Simulation summary

Ni4CuIn5 (P4/m) by r²SCAN → cell volume per atom 15 Å^3/atom